Computed values

- pair of neutral Tc and Pd atoms in vacuum, lowest electronic state found: scalar-relativistic r2SCAN energy of the next electron configuration found above the lowest (0.7 Å apart) 0.32 eV, energy of the next electron configuration found above the lowest (0.8 Å apart) 0.14 eV, energy of the next electron configuration found above the lowest (0.9 Å apart) 0.54 eV, energy of the next electron configuration found above the lowest (1 Å apart) 0.04 eV, energy of the next electron configuration found above the lowest (1.1 Å apart) 0.01 eV, energy of the next electron configuration found above the lowest (1.2 Å apart) 0.25 eV
- diamond(111), with one H on each top C atom, reaction C-H* + SiMe3(NMe2) → C-SiMe3* + HNMe2 (ligand exchange on a hydrogen-ended surface), 0.88 nm² cell: r2SCAN+rVV10 length of the new Si-C bond in the product 2.06 Å